First-principles data

Crystal & Case & Method & Remark & Mean distance from H to 3 Be neighbours (for the defect's H) [Å] \\
\hline
alpha-BeO & v_O-H_i associate, q = +1, C3v & HSE06 at r²SCAN's lattice & the H fills the vacancy & 1.782 \\